| formula | space group | case | functional | average nearest-neighbor outward relaxation at the defect site [Å] | largest host-atom relaxation distance [Å] |
|---|---|---|---|---|---|
| Sn3Ge4Si3 | Cm | neutral Ge-on-Sn antisite (site 2 of 3), 30-atom cell | r2SCAN | -0.134 | 0.138 |
| LaYB4C4 | P4/m | neutral lanthanum on the yttrium site (La_Y), supercell size: 40 atoms | PBEsol | 0.039 | 0.051 |
| HfW2NbO8 | P2/m | neutral W vacancy, 24-atom cell | PBEsol | 0.121 | 0.300 |
| Ge9Sn | R3m | neutral Ge vacancy (site 5 of 9), 30-atom cell | PBEsol | -0.373 | 0.543 |